Relaxed structures from a DFT study of Hf(NEtMe)4 adsorbed on bare Ti(0001)

They can include metastable forms and reference structures, such as a clean host or a free molecule. Learned potentials proposed many of the starting structures, and made any amorphous part.

A slab (C12H32HfN4Ti84, net moment 4.8 μB), relaxed in r2SCAN+rVV10 with the first 42 atoms held:
133
Lattice="13.4159 0 0 -6.7079 11.6185 0 0 0 31" pbc="T T F"
Ti 4.472 0 5
Ti 7.347 0.553 5
Ti 10.222 1.107 5
Ti -0.319 1.66 5
Ti 2.555 2.213 5
Ti 5.43 2.766 5
Ti 8.305 3.32 5
Ti -2.236 3.873 5
Ti 0.639 4.426 5
Ti 3.514 4.979 5
Ti 6.388 5.533 5
Ti 9.263 6.086 5
Ti -1.278 6.639 5
Ti 1.597 7.192 5
Ti 4.472 7.746 5
Ti 7.347 8.299 5
Ti -3.194 8.852 5
Ti -0.319 9.405 5
Ti 2.555 9.959 5
Ti 5.43 10.512 5
Ti -5.111 11.065 5
Ti 8.944 0 7.313
Ti 11.819 0.553 7.313
Ti 1.278 1.107 7.313
Ti 4.152 1.66 7.313
Ti 7.027 2.213 7.313
Ti 9.902 2.766 7.313
Ti -0.639 3.32 7.313
Ti 2.236 3.873 7.313
Ti 5.111 4.426 7.313
Ti 7.986 4.979 7.313
Ti -2.555 5.533 7.313
Ti 0.319 6.086 7.313
Ti 3.194 6.639 7.313
Ti 6.069 7.192 7.313
Ti -4.472 7.746 7.313
Ti -1.597 8.299 7.313
Ti 1.278 8.852 7.313
Ti 4.152 9.405 7.313
Ti 7.027 9.959 7.313
Ti -3.514 10.512 7.313
Ti -0.639 11.065 7.313
Ti 4.357 0.009 9.665
Ti 7.426 0.658 9.669
Ti 3.447 5.021 9.722
Ti 6.428 5.572 9.719
Ti -1.355 6.607 9.73
Ti 4.495 7.705 9.738
Ti 7.327 8.306 9.732
Ti -0.254 9.292 9.657
Ti 10.284 1.046 9.755
Ti -0.288 1.641 9.783
Ti 2.611 2.295 9.751
Ti 5.478 2.659 9.809
Ti 8.234 3.283 9.806
Ti 11.164 3.854 9.79
Ti 0.631 4.418 9.762
Ti 9.275 6.05 9.773
Ti 1.605 7.277 9.819
Ti -3.146 8.948 9.776
Ti 2.45 9.954 9.785
Ti 5.478 10.533 9.767
Ti -5.017 11.031 9.815
Ti -0.624 11.043 11.597
Ti 5.09 4.482 11.801
Ti 4.126 9.404 11.85
Ti 8.852 0.02 11.91
Ti 1.375 1.106 11.926
Ti 9.833 2.699 11.934
Ti 0.27 6.112 11.888
Ti 3.189 6.697 11.947
Ti -4.44 7.785 11.87
Ti -1.529 8.327 11.881
Ti 11.841 0.55 11.991
Ti 4.179 1.518 11.962
Ti -0.639 3.299 11.967
Ti 2.242 3.914 11.96
Ti 7.943 4.931 11.958
Ti -2.575 5.506 11.997
Ti 6.089 7.216 11.98
Ti 7.113 9.963 11.957
Ti 6.93 2.002 12.448
Ti 1.177 9.006 12.479
Ti -3.283 10.498 12.461
H 5.199 2.793 13.231
H 1.62 7.555 13.876
H 4.396 1.545 14.311
C 5.266 2.226 14.287
N 6.551 1.619 14.523
H 3.119 9.979 14.547
Hf -0.62 11.013 14.464
N 1.027 9.51 14.563
H -5.624 10.443 14.604
N -2.819 10.526 14.564
H 2.042 11.365 14.6
H -0.605 7.067 14.747
H -3.319 8.438 14.769
H -1.616 8.795 14.779
H 5.051 3.07 14.95
H 7.502 3.461 14.908
C 1.302 8.11 14.855
H 2.763 0.625 15.006
H 9.332 1.751 15.033
C 2.172 10.34 14.972
C -2.593 9.183 15.118
C 7.34 2.504 15.429
C 0.22 7.226 15.448
H 2.218 8.035 15.449
C -3.784 11.246 15.428
C -5.136 10.563 15.579
H 0.65 6.243 15.651
C 8.67 1.954 15.881
H -5.052 9.576 16.038
H 2.273 10.384 16.062
H -2.584 9.204 16.213
H -5.791 11.174 16.204
H 6.729 2.733 16.308
H -0.176 7.633 16.379
H -3.344 11.37 16.425
H 8.543 1.043 16.467
H 9.164 2.7 16.507
H 5.1 1.275 16.646
N -0.532 11.075 16.584
H 0.704 9.447 16.974
C 5.585 0.563 17.315
C 0.148 10.202 17.527
H 6.344 1.112 17.898
H 4.816 0.242 18.03
H -1.492 8.865 18.052
H 0.897 10.787 18.096
C -0.74 9.484 18.546
H -0.128 8.832 19.174
H -1.258 10.179 19.207

A slab (C12H32HfN4Ti84, net moment 2.5 μB), relaxed in r2SCAN+rVV10 with the first 42 atoms held:
133
Lattice="13.4159 0 0 -6.7079 11.6185 0 0 0 31" pbc="T T F"
Ti 4.472 0 5
Ti 7.347 0.553 5
Ti 10.222 1.107 5
Ti -0.319 1.66 5
Ti 2.555 2.213 5
Ti 5.43 2.766 5
Ti 8.305 3.32 5
Ti -2.236 3.873 5
Ti 0.639 4.426 5
Ti 3.514 4.979 5
Ti 6.388 5.533 5
Ti 9.263 6.086 5
Ti -1.278 6.639 5
Ti 1.597 7.192 5
Ti 4.472 7.746 5
Ti 7.347 8.299 5
Ti -3.194 8.852 5
Ti -0.319 9.405 5
Ti 2.555 9.959 5
Ti 5.43 10.512 5
Ti -5.111 11.065 5
Ti 8.944 0 7.313
Ti 11.819 0.553 7.313
Ti 1.278 1.107 7.313
Ti 4.152 1.66 7.313
Ti 7.027 2.213 7.313
Ti 9.902 2.766 7.313
Ti -0.639 3.32 7.313
Ti 2.236 3.873 7.313
Ti 5.111 4.426 7.313
Ti 7.986 4.979 7.313
Ti -2.555 5.533 7.313
Ti 0.319 6.086 7.313
Ti 3.194 6.639 7.313
Ti 6.069 7.192 7.313
Ti -4.472 7.746 7.313
Ti -1.597 8.299 7.313
Ti 1.278 8.852 7.313
Ti 4.152 9.405 7.313
Ti 7.027 9.959 7.313
Ti -3.514 10.512 7.313
Ti -0.639 11.065 7.313
Ti 7.319 0.555 9.744
Ti 2.545 2.198 9.722
Ti 8.343 3.292 9.719
Ti 0.62 4.401 9.714
Ti 9.306 6.088 9.714
Ti -1.272 6.658 9.747
Ti 2.528 9.974 9.728
Ti 5.423 10.54 9.725
Ti 10.233 1.112 9.762
Ti -0.324 1.641 9.766
Ti 5.417 2.86 9.796
Ti -2.22 3.869 9.757
Ti 3.552 5.029 9.825
Ti 6.349 5.549 9.798
Ti 1.697 7.177 9.795
Ti 4.484 7.693 9.821
Ti 7.289 8.237 9.793
Ti -3.204 8.876 9.761
Ti -0.304 9.379 9.765
Ti -5.086 11.055 9.758
Ti -2.224 11.611 9.762
Ti 7.963 4.983 11.84
Ti 8.941 0.008 11.925
Ti 1.286 1.112 11.948
Ti 4.145 1.676 11.904
Ti 7.044 2.228 11.904
Ti 2.264 3.907 11.875
Ti -2.542 5.526 11.939
Ti 0.345 6.068 11.88
Ti 8.944 7.716 11.911
Ti 4.155 9.381 11.882
Ti 7.009 9.963 11.897
Ti -0.634 11.054 11.949
Ti 11.815 0.549 11.97
Ti 9.919 2.776 11.957
Ti -0.623 3.311 11.954
Ti -1.61 8.299 11.953
Ti 1.299 8.839 11.953
Ti -3.509 10.514 11.98
Ti 5.119 4.471 12.277
Ti 6.025 7.173 12.293
Ti 3.231 6.661 12.379
H 1.69 9.446 14.116
H 8.117 6.08 14.205
H 8.575 7.786 14.291
H 6.903 2.599 14.444
H 4.619 1.937 14.497
H 0.773 6.106 14.541
N 6.518 7.403 14.51
H 3.323 3.144 14.56
N 5.283 3.952 14.57
H 1.928 4.784 14.625
N 2.831 6.707 14.601
H 7.128 9.435 14.61
H 7.354 4.276 14.681
C 7.918 7.011 14.749
H 5.382 9.188 14.656
H 0.56 8.254 14.846
C 4.32 2.907 14.937
Hf 4.878 6.03 14.899
C 6.63 3.52 14.999
C 1.737 5.8 14.979
C 1.474 8.829 15.009
C 6.332 8.778 15.004
H 3.575 8.566 15.253
C 2.668 7.963 15.371
H 1.275 9.556 15.801
H 4.249 2.748 16.02
H 1.595 5.772 16.069
H 6.362 8.851 16.098
H 9.425 6.492 16.173
C 8.387 6.832 16.188
H 2.604 7.699 16.436
C 6.813 3.243 16.489
H 7.869 3.05 16.686
H 3.542 4.68 16.69
H 7.786 6.086 16.71
H 8.354 7.767 16.75
H 6.253 2.366 16.817
N 4.926 6.262 16.963
H 6.501 4.103 17.086
C 3.976 5.296 17.49
H 6.384 7.566 17.663
H 4.278 8.852 17.837
H 3.125 5.758 18.008
C 5.49 7.065 18.032
H 4.452 4.593 18.192
C 4.545 8.122 18.604
H 5.825 6.404 18.849
H 3.624 7.683 18.99
H 5.026 8.655 19.427

A slab (C12H32HfN4Ti84, net moment 9.8 μB), relaxed in r2SCAN+rVV10 with the first 42 atoms held:
133
Lattice="13.4159 0 0 -6.7079 11.6185 0 0 0 31" pbc="T T F"
Ti 4.472 0 5
Ti 7.347 0.553 5
Ti 10.222 1.107 5
Ti -0.319 1.66 5
Ti 2.555 2.213 5
Ti 5.43 2.766 5
Ti 8.305 3.32 5
Ti -2.236 3.873 5
Ti 0.639 4.426 5
Ti 3.514 4.979 5
Ti 6.388 5.533 5
Ti 9.263 6.086 5
Ti -1.278 6.639 5
Ti 1.597 7.192 5
Ti 4.472 7.746 5
Ti 7.347 8.299 5
Ti -3.194 8.852 5
Ti -0.319 9.405 5
Ti 2.555 9.959 5
Ti 5.43 10.512 5
Ti -5.111 11.065 5
Ti 8.944 0 7.313
Ti 11.819 0.553 7.313
Ti 1.278 1.107 7.313
Ti 4.152 1.66 7.313
Ti 7.027 2.213 7.313
Ti 9.902 2.766 7.313
Ti -0.639 3.32 7.313
Ti 2.236 3.873 7.313
Ti 5.111 4.426 7.313
Ti 7.986 4.979 7.313
Ti -2.555 5.533 7.313
Ti 0.319 6.086 7.313
Ti 3.194 6.639 7.313
Ti 6.069 7.192 7.313
Ti -4.472 7.746 7.313
Ti -1.597 8.299 7.313
Ti 1.278 8.852 7.313
Ti 4.152 9.405 7.313
Ti 7.027 9.959 7.313
Ti -3.514 10.512 7.313
Ti -0.639 11.065 7.313
Ti 5.437 2.608 9.617
Ti 6.494 5.622 9.635
Ti 7.348 0.62 9.722
Ti 10.236 1.026 9.711
Ti -0.38 1.706 9.693
Ti -2.16 3.909 9.722
Ti 3.397 5.068 9.676
Ti 4.531 7.712 9.74
Ti 7.338 8.334 9.72
Ti 2.461 9.982 9.694
Ti 5.484 10.535 9.716
Ti 4.337 0.018 9.785
Ti 2.635 2.342 9.801
Ti 8.17 3.346 9.816
Ti 0.719 4.38 9.77
Ti 9.249 5.963 9.777
Ti -1.271 6.635 9.813
Ti 1.673 7.288 9.804
Ti -3.133 8.831 9.771
Ti -0.306 9.395 9.799
Ti -5.158 10.989 9.777
Ti 5.135 4.395 11.519
Ti 1.238 1.114 11.791
Ti 9.97 2.754 11.783
Ti 8.931 7.65 11.841
Ti 8.867 0.063 11.897
Ti 11.872 0.542 11.944
Ti 0.45 6.041 11.91
Ti 3.999 9.567 11.919
Ti -0.703 11.137 11.887
Ti 4.176 1.762 12.033
Ti -0.533 3.336 11.953
Ti -2.583 5.481 11.971
Ti 3.391 6.708 12.047
Ti 6.093 7.137 11.991
Ti -1.552 8.298 12.008
Ti -3.609 10.449 11.974
Ti 6.903 2.266 12.05
Ti 1.31 8.894 12.065
Ti 6.834 9.825 12.105
Ti 2.494 4 12.414
Ti 7.773 4.892 12.413
H 2.474 10.185 12.982
H 5.271 10.573 13.032
H 2.613 2.129 13.303
H 8.26 3.092 13.388
N 4.709 7.191 13.832
C 3.567 8.109 13.772
H 6.816 7.161 13.87
C 6.006 7.957 13.894
H 3.899 9.121 14.053
H 4.165 2.092 14.341
C 3.139 2.508 14.325
Hf 4.988 5.077 14.276
H 6.792 2.582 14.396
C 7.624 3.313 14.379
N 3.034 3.929 14.499
N 7.238 4.695 14.497
H 2.782 7.856 14.487
H 1.138 6.007 14.649
H 9.728 6.116 14.575
H 2.518 1.939 15.024
H 7.221 9.28 15.042
H 8.373 3.001 15.113
C 6.243 8.793 15.123
H 5.498 9.582 15.234
H 1.12 3.621 15.324
H 9.95 4.519 15.307
C 9.468 5.491 15.44
C 2.007 4.234 15.531
C 7.957 5.387 15.595
C 1.593 5.685 15.593
H 7.535 6.388 15.677
H 2.443 6.33 15.808
H 6.242 8.194 16.04
H 5.264 3.358 16.094
N 4.908 5.432 16.314
H 9.898 5.958 16.329
H 0.854 5.822 16.385
H 2.39 3.922 16.511
H 7.725 4.881 16.54
H 4.281 7.347 16.754
C 5.13 4.122 16.885
C 4.524 6.424 17.289
H 4.279 3.772 17.492
H 6.032 4.048 17.508
H 3.599 6.112 17.808
H 6.526 7.024 17.896
C 5.582 6.718 18.352
H 5.78 5.843 18.974
H 5.245 7.521 19.012

A slab (C12H32HfN4Ti84, net moment 6.2 μB), relaxed in r2SCAN+rVV10 with the first 42 atoms held:
133
Lattice="13.4159 0 0 -6.7079 11.6185 0 0 0 31" pbc="T T F"
Ti 4.472 0 5
Ti 7.347 0.553 5
Ti 10.222 1.107 5
Ti -0.319 1.66 5
Ti 2.555 2.213 5
Ti 5.43 2.766 5
Ti 8.305 3.32 5
Ti -2.236 3.873 5
Ti 0.639 4.426 5
Ti 3.514 4.979 5
Ti 6.388 5.533 5
Ti 9.263 6.086 5
Ti -1.278 6.639 5
Ti 1.597 7.192 5
Ti 4.472 7.746 5
Ti 7.347 8.299 5
Ti -3.194 8.852 5
Ti -0.319 9.405 5
Ti 2.555 9.959 5
Ti 5.43 10.512 5
Ti -5.111 11.065 5
Ti 8.944 0 7.313
Ti 11.819 0.553 7.313
Ti 1.278 1.107 7.313
Ti 4.152 1.66 7.313
Ti 7.027 2.213 7.313
Ti 9.902 2.766 7.313
Ti -0.639 3.32 7.313
Ti 2.236 3.873 7.313
Ti 5.111 4.426 7.313
Ti 7.986 4.979 7.313
Ti -2.555 5.533 7.313
Ti 0.319 6.086 7.313
Ti 3.194 6.639 7.313
Ti 6.069 7.192 7.313
Ti -4.472 7.746 7.313
Ti -1.597 8.299 7.313
Ti 1.278 8.852 7.313
Ti 4.152 9.405 7.313
Ti 7.027 9.959 7.313
Ti -3.514 10.512 7.313
Ti -0.639 11.065 7.313
Ti 7.282 0.578 9.736
Ti 10.28 1.177 9.731
Ti 8.285 3.296 9.738
Ti -2.213 3.91 9.747
Ti -1.291 6.63 9.731
Ti 1.559 7.193 9.718
Ti 7.371 8.258 9.716
Ti -3.244 8.852 9.716
Ti -5.087 11.103 9.717
Ti -0.323 1.593 9.78
Ti 2.608 2.189 9.765
Ti 5.442 2.804 9.764
Ti 0.658 4.34 9.757
Ti 3.494 4.996 9.75
Ti 6.355 5.575 9.751
Ti 9.289 6.075 9.771
Ti 4.494 7.828 9.805
Ti -0.274 9.474 9.791
Ti 2.588 9.867 9.799
Ti 5.32 10.514 9.76
Ti -2.164 11.596 9.787
Ti 7.026 9.97 11.838
Ti 8.949 0.055 11.896
Ti 9.875 2.832 11.927
Ti -0.681 3.254 11.947
Ti 5.102 4.464 11.933
Ti 7.955 4.985 11.915
Ti 0.311 6.009 11.87
Ti 3.198 6.688 11.899
Ti -1.625 8.326 11.854
Ti -3.489 10.515 11.903
Ti 11.797 0.499 12.047
Ti 1.314 1.133 11.961
Ti 4.221 1.64 11.993
Ti 7.052 2.199 12
Ti 2.274 3.838 11.957
Ti -2.549 5.532 11.973
Ti 6.076 7.25 11.97
Ti -4.471 7.747 11.963
Ti 1.249 8.715 12.1
Ti -0.613 11.121 12.268
Ti 4.163 9.526 12.41
H 1.089 10.496 12.724
H 8.639 1.677 12.945
H 5.737 10.594 13.005
C 3.48 11.3 13.636
C 5.881 1.204 13.751
H 10.725 0.536 14.11
H 4.901 1.592 14.108
H 6.61 1.981 14.094
N -0.574 11.513 14.343
H -0.944 8.671 14.415
N 3.698 10.056 14.369
H -0.383 7.011 14.473
H 3.106 7.664 14.508
N 1.147 8.468 14.458
H 1.8 6.459 14.639
Hf 1.542 10.58 14.667
H -2.62 11.243 14.784
C 2.119 7.471 14.934
C -0.195 8.018 14.885
H 5.615 10.617 15.019
H 5.44 8.12 15.264
C -1.647 11.157 15.298
C 4.716 10.15 15.437
H -1.546 10.109 15.573
H 8.396 1.643 15.733
H 2.228 7.475 16.026
C 5.091 8.81 16.038
H 4.338 10.822 16.218
H 4.917 1.45 16.322
C -0.422 7.976 16.394
N 1.797 11.328 16.548
C 5.049 0.393 16.557
H -1.47 7.749 16.602
H 4.255 8.343 16.56
C 8.567 1.151 16.699
H 5.902 8.947 16.756
H 0.184 7.207 16.873
H -0.184 8.936 16.861
H 5.983 0.276 17.106
H 9.558 1.473 17.053
H 4.223 0.089 17.203
H 7.816 1.55 17.395
H 2.262 9.527 17.473
C 2.163 10.587 17.741
H 3.159 10.906 18.089
H 0.191 10.345 18.627
C 1.18 10.713 18.903
H 7.785 0.131 19.226
H 1.532 10.133 19.759

A slab (Ti84, net moment 4.8 μB), relaxed in r2SCAN+rVV10 with the first 42 atoms held:
84
Lattice="13.4159 0 0 -6.7079 11.6185 0 0 0 24" pbc="T T F"
Ti 4.472 0 5
Ti 7.347 0.553 5
Ti 10.222 1.107 5
Ti -0.319 1.66 5
Ti 2.555 2.213 5
Ti 5.43 2.766 5
Ti 8.305 3.32 5
Ti -2.236 3.873 5
Ti 0.639 4.426 5
Ti 3.514 4.979 5
Ti 6.388 5.533 5
Ti 9.263 6.086 5
Ti -1.278 6.639 5
Ti 1.597 7.192 5
Ti 4.472 7.746 5
Ti 7.347 8.299 5
Ti -3.194 8.852 5
Ti -0.319 9.405 5
Ti 2.555 9.959 5
Ti 5.43 10.512 5
Ti -5.111 11.065 5
Ti 8.944 0 7.313
Ti 11.819 0.553 7.313
Ti 1.278 1.107 7.313
Ti 4.152 1.66 7.313
Ti 7.027 2.213 7.313
Ti 9.902 2.766 7.313
Ti -0.639 3.32 7.313
Ti 2.236 3.873 7.313
Ti 5.111 4.426 7.313
Ti 7.986 4.979 7.313
Ti -2.555 5.533 7.313
Ti 0.319 6.086 7.313
Ti 3.194 6.639 7.313
Ti 6.069 7.192 7.313
Ti -4.472 7.746 7.313
Ti -1.597 8.299 7.313
Ti 1.278 8.852 7.313
Ti 4.152 9.405 7.313
Ti 7.027 9.959 7.313
Ti -3.514 10.512 7.313
Ti -0.639 11.065 7.313
Ti 4.423 0.017 9.735
Ti 7.394 0.589 9.733
Ti -0.303 9.347 9.733
Ti 10.234 1.093 9.777
Ti -0.306 1.658 9.774
Ti 2.565 2.227 9.777
Ti 5.443 2.729 9.759
Ti 8.291 3.328 9.78
Ti 11.173 3.865 9.774
Ti 0.637 4.437 9.775
Ti 3.516 4.975 9.767
Ti 6.399 5.532 9.766
Ti 9.27 6.085 9.767
Ti -1.292 6.639 9.777
Ti 1.618 7.199 9.779
Ti 4.473 7.739 9.766
Ti 7.347 8.304 9.765
Ti -3.165 8.878 9.761
Ti 2.524 9.969 9.761
Ti 5.432 10.514 9.767
Ti -5.107 11.048 9.781
Ti -0.632 11.061 11.796
Ti 5.124 4.403 11.941
Ti -4.453 7.764 11.941
Ti 4.134 9.407 11.942
Ti 11.831 0.564 11.975
Ti 1.306 1.099 11.964
Ti 4.17 1.67 11.979
Ti 7.011 2.21 11.985
Ti 9.881 2.746 11.963
Ti -0.639 3.321 11.969
Ti 2.223 3.877 11.975
Ti 8.001 4.989 11.975
Ti -2.549 5.519 11.976
Ti 0.316 6.117 11.963
Ti 3.202 6.622 11.975
Ti 6.074 7.192 11.967
Ti -1.611 8.31 11.983
Ti 1.291 8.865 11.985
Ti 7.016 9.964 11.975
Ti -3.504 10.499 11.986
Ti 2.242 11.6 11.984

A slab (C12H32HfN4Ti84, net moment 11.9 μB), relaxed in rev-vdW-DF2 with the first 42 atoms held:
133
Lattice="13.3675 0 0 -6.6838 11.5766 0 0 0 30.8884" pbc="T T F"
Ti 4.456 0 4.982
Ti 7.321 0.551 4.982
Ti 10.185 1.103 4.982
Ti -0.318 1.654 4.982
Ti 2.546 2.205 4.982
Ti 5.41 2.756 4.982
Ti 8.275 3.308 4.982
Ti -2.228 3.859 4.982
Ti 0.637 4.41 4.982
Ti 3.501 4.961 4.982
Ti 6.365 5.513 4.982
Ti 9.23 6.064 4.982
Ti -1.273 6.615 4.982
Ti 1.591 7.166 4.982
Ti 4.456 7.718 4.982
Ti 7.321 8.269 4.982
Ti -3.183 8.82 4.982
Ti -0.318 9.371 4.982
Ti 2.546 9.923 4.982
Ti 5.411 10.474 4.982
Ti -5.093 11.025 4.982
Ti 8.912 0 7.287
Ti 11.777 0.551 7.287
Ti 1.273 1.103 7.287
Ti 4.137 1.654 7.287
Ti 7.002 2.205 7.287
Ti 9.866 2.756 7.287
Ti -0.637 3.308 7.287
Ti 2.228 3.859 7.287
Ti 5.093 4.41 7.287
Ti 7.957 4.961 7.287
Ti -2.546 5.513 7.287
Ti 0.318 6.064 7.287
Ti 3.183 6.615 7.287
Ti 6.047 7.166 7.287
Ti -4.456 7.718 7.287
Ti -1.591 8.269 7.287
Ti 1.273 8.82 7.287
Ti 4.137 9.371 7.287
Ti 7.002 9.923 7.287
Ti -3.501 10.474 7.287
Ti -0.637 11.025 7.287
Ti 4.333 0.002 9.597
Ti 7.404 0.663 9.599
Ti 3.394 5.004 9.648
Ti 6.424 5.555 9.625
Ti -1.383 6.589 9.646
Ti -0.247 9.252 9.582
Ti 10.263 1.011 9.667
Ti -0.302 1.648 9.695
Ti 2.602 2.293 9.672
Ti 8.185 3.285 9.725
Ti 11.129 3.84 9.705
Ti 0.614 4.381 9.658
Ti 9.237 5.987 9.677
Ti 1.611 7.248 9.737
Ti 4.474 7.645 9.661
Ti 7.266 8.276 9.653
Ti -3.129 8.92 9.694
Ti 2.436 9.912 9.713
Ti 5.495 10.519 9.664
Ti -5.007 10.959 9.736
Ti 5.448 2.646 9.754
Ti -0.629 10.999 11.517
Ti 5.06 4.509 11.693
Ti -4.433 7.738 11.727
Ti 4.149 9.385 11.704
Ti 8.831 0.02 11.816
Ti 1.387 1.07 11.801
Ti 9.779 2.652 11.797
Ti 2.191 3.896 11.848
Ti 7.877 4.922 11.843
Ti 0.256 6.096 11.752
Ti -1.517 8.31 11.775
Ti 11.829 0.539 11.874
Ti 4.138 1.496 11.89
Ti -0.635 3.3 11.864
Ti -2.574 5.478 11.881
Ti 3.178 6.686 11.868
Ti 6.053 7.164 11.892
Ti 7.089 9.89 11.853
Ti 6.941 1.984 12.36
Ti 1.123 8.939 12.379
Ti -3.303 10.48 12.415
H 5.202 2.808 13.17
H 1.561 7.465 13.719
H 4.376 1.516 14.202
C 5.252 2.207 14.205
N 6.543 1.588 14.441
H 3.125 9.895 14.416
Hf -0.612 10.951 14.42
N 1.021 9.425 14.483
H -5.665 10.52 14.546
N -2.819 10.483 14.513
H 2.044 11.291 14.514
H -0.631 6.999 14.718
C 1.302 8.017 14.734
H -3.325 8.379 14.664
H -1.611 8.734 14.712
H 7.543 3.425 14.782
H 5.024 3.03 14.903
C 2.182 10.253 14.874
H 2.776 0.648 15.014
H 9.35 1.691 14.982
C -2.6 9.121 15.044
C 7.353 2.48 15.333
H 2.258 7.923 15.276
C 0.248 7.12 15.37
C -3.776 11.2 15.402
H 0.68 6.116 15.5
C -5.15 10.547 15.524
C 8.671 1.916 15.82
H -5.093 9.519 15.909
H 2.313 10.281 15.971
H -2.612 9.121 16.148
H 6.73 2.754 16.203
H -5.778 11.136 16.21
H 8.523 1.013 16.427
H 9.166 2.675 16.445
H -0.07 7.495 16.352
H -3.332 11.271 16.41
N -0.519 11.008 16.538
H 5.093 1.266 16.604
H 0.728 9.37 16.916
C 5.587 0.549 17.273
C 0.151 10.114 17.478
H 6.363 1.098 17.849
H -1.474 8.719 17.934
H 4.819 0.232 18.005
H 0.889 10.698 18.077
C -0.757 9.364 18.463
H -0.146 8.724 19.117
H -1.327 10.045 19.109

A slab (C12H32HfN4Ti84), relaxed in vdW-DF2 with the first 42 atoms held:
133
Lattice="13.6305 0 0 -6.8152 11.8044 0 0 0 31.496" pbc="T T F"
Ti 4.544 0 5.08
Ti 7.465 0.562 5.08
Ti 10.386 1.125 5.08
Ti -0.324 1.687 5.08
Ti 2.596 2.248 5.08
Ti 5.517 2.81 5.08
Ti 8.438 3.373 5.08
Ti -2.272 3.935 5.08
Ti 0.649 4.497 5.08
Ti 3.57 5.059 5.08
Ti 6.49 5.622 5.08
Ti 9.411 6.183 5.08
Ti -1.298 6.745 5.08
Ti 1.623 7.307 5.08
Ti 4.544 7.87 5.08
Ti 7.465 8.432 5.08
Ti -3.245 8.994 5.08
Ti -0.324 9.556 5.08
Ti 2.596 10.118 5.08
Ti 5.517 10.68 5.08
Ti -5.193 11.242 5.08
Ti 9.087 0 7.43
Ti 12.008 0.562 7.43
Ti 1.298 1.125 7.43
Ti 4.218 1.687 7.43
Ti 7.139 2.248 7.43
Ti 10.06 2.81 7.43
Ti -0.649 3.373 7.43
Ti 2.272 3.935 7.43
Ti 5.193 4.497 7.43
Ti 8.114 5.059 7.43
Ti -2.596 5.622 7.43
Ti 0.324 6.183 7.43
Ti 3.245 6.745 7.43
Ti 6.166 7.307 7.43
Ti -4.544 7.87 7.43
Ti -1.623 8.432 7.43
Ti 1.298 8.994 7.43
Ti 4.218 9.556 7.43
Ti 7.139 10.118 7.43
Ti -3.57 10.68 7.43
Ti -0.649 11.242 7.43
Ti 7.504 0.672 9.799
Ti 10.455 1.074 9.842
Ti 2.596 2.327 9.829
Ti 6.514 5.654 9.828
Ti -1.378 6.722 9.835
Ti 4.577 7.829 9.838
Ti 7.435 8.422 9.847
Ti -0.241 9.468 9.799
Ti -2.38 11.776 9.789
Ti -0.315 1.664 9.872
Ti 5.578 2.738 9.935
Ti 8.366 3.33 9.918
Ti 11.323 3.932 9.887
Ti 0.643 4.511 9.857
Ti 3.509 5.06 9.856
Ti 9.424 6.15 9.879
Ti 1.632 7.389 9.928
Ti -3.209 9.088 9.902
Ti 2.509 10.095 9.907
Ti 5.56 10.717 9.863
Ti -5.11 11.193 9.928
Ti -0.651 11.239 11.826
Ti 8.996 0.042 12.013
Ti 1.393 1.103 12.031
Ti 4.181 1.552 11.996
Ti 9.978 2.721 12.046
Ti 5.204 4.537 11.983
Ti 8.053 5.012 12.05
Ti 0.277 6.249 12.008
Ti -4.517 7.928 12.004
Ti -1.538 8.489 12.014
Ti 4.217 9.537 11.974
Ti 12.036 0.558 12.09
Ti -0.65 3.369 12.056
Ti 2.234 3.953 12.077
Ti -2.601 5.604 12.1
Ti 3.269 6.791 12.052
Ti 6.177 7.298 12.11
Ti 7.207 10.085 12.059
Ti 7.096 2.012 12.666
Ti 1.137 9.176 12.668
Ti -3.336 10.721 12.727
H 4.562 2.117 14.391
H 5.546 3.583 14.586
H 1.714 7.545 14.709
H 2.406 11.221 14.737
N 6.643 1.736 14.849
N 1.031 9.57 14.84
H -0.787 7.27 14.873
H 3.195 9.654 14.886
N -2.893 10.777 14.905
Hf -0.62 11.238 14.868
H -5.714 11.281 14.879
C 5.388 2.558 14.956
H -2.342 8.716 15.027
H 9.52 1.553 15.136
C 2.328 10.243 15.212
H 3.157 0.916 15.281
H 7.831 3.446 15.295
H -4.042 8.993 15.332
C 1.133 8.163 15.418
C -3.042 9.403 15.498
C -3.738 11.73 15.729
C 7.63 2.466 15.751
C -0.16 7.419 15.755
C -5.234 11.379 15.858
C 8.96 1.773 16.048
H 5.049 2.663 15.994
H 0.1 6.426 16.133
H 1.756 8.207 16.319
H 2.408 10.375 16.298
H 1.076 0.383 16.393
H -5.399 10.455 16.415
H -0.741 7.932 16.521
H 8.812 0.853 16.613
H -2.848 9.425 16.578
H 9.573 2.447 16.653
H 7.13 2.672 16.705
H -3.322 11.779 16.741
N -0.493 11.227 17.021
H 5.276 1.273 17.213
H 0.726 9.55 17.366
C 5.762 0.526 17.831
C 0.191 10.292 17.943
H 6.553 1.03 18.411
H -1.519 9.006 18.432
H 0.949 10.847 18.523
H 5.009 0.177 18.55
C -0.721 9.545 18.95
H -0.126 8.817 19.508
H -1.181 10.218 19.674
